First-principles data

r2SCAN+U+rVV10 gives Br2Mn (R-3m) an asymptotic Curie temperature of 4.4 K. Experimentally, Br2Mn (P-3m1) has a Curie-Weiss temperature of -2 K.

r²SCAN gives La2NiPdZn4 (Amm2) an enthalpy of formation of -0.51 eV/atom.

r²SCAN predicts that Lu5Y3O12 (I212121) has an electron DOS effective mass of 0.49 mₑ, a Nc at room temperature of 8.5e+18 cm⁻³, an energy of the next conduction band above the lowest one of 0.62 eV, an effective mass of holes of 4.4 mₑ, a density of states effective mass of holes of 7.1 mₑ and an effective density of states in the valence band at room temperature of 4.7e+20 cm⁻³.

r²SCAN gives CuF7HfK (Cmcm) a modulus of rigidity (G) of 24.7 GPa, a modulus of elasticity of 65.3 GPa, a Poisson's ratio ν of 0.32, a ρ of 5.19 g/cm^3, a bulk modulus of elasticity of 56.9 GPa and a universal anisotropy index A^U of 2.1.